Simulation summary

According to r²SCAN, Na substituting for Ag in MgAg2SiTe4 [I-42m] (1 in 8) has an a-axis lattice constant of 6.309 Å, a unit-cell edge length c of 12.75 Å, a mean dopant–neighbour distance over the 4 closest atoms of 2.933 Å and a volume change per atom of 1.410 %.
At the PBEsol level, Pt5NiCu6 [Immm] shows an a-axis lattice constant of 3.790 Å, a cell parameter along the b axis of 7.192 Å, a unit-cell edge length c of 11.37 Å, a mass density of 15.17 g/cc, an average distance from each atom to its closest neighbor of 2.575 Å and a shortest interatomic distance of 2.540 Å.
According to HSE06, neutral H in an interstitial position in GaIn$_2$P$_3$ [P$\bar{4}$m2] (24-atom cell) has a calculated gap between the highest occupied and lowest unoccupied levels of 0.000 eV.
According to LDA, Ge substituting for Al (site 2 of 2) in Al$_3$InSc$_2$N$_6$ [P$\bar{3}$m1] (1 in 12) (remark: doubtful: it includes the strain energy of another functional's geometry) has a ΔE$_{sub}$ of 3.58 eV.
At the r²SCAN level, a neutral N-site vacancy in Y$_4$CNSe$_2$ [P2/m] (32-atom cell) shows a mean outward relaxation of the nearest neighbours around the defect of 0.138 Å and a max. displacement of host atoms of 0.155 Å.
At the MN12-SX level, As substituting for Si (next to 6 Si) in GeSi$_7$ [R$\bar{3}$m] (1 in 28) shows a density of states within about 0.4 eV of the Fermi energy of 0.378 states/eV per atom.
At the optB88-vdW level, Ca3ZnCd3 [Imm2] shows an average volume per atom of 26.3 Å³/atom.
According to r²SCAN, a neutral I interstitial in Ca$_2$AsI [R$\bar{3}$m] (28-atom cell) has a calculated largest energy gap near the Fermi level of 1.399 eV and a calculated gap between the highest occupied and lowest unoccupied levels of 0.649 eV.